Simulation summary

formula	symmetry	theory	formation energy [eV/atom]
Pb6WO6(BO3)2	Cmcm	r²SCAN+rVV10	-1.87
C5H5NO3S	P21/c	r²SCAN+rVV10	-0.41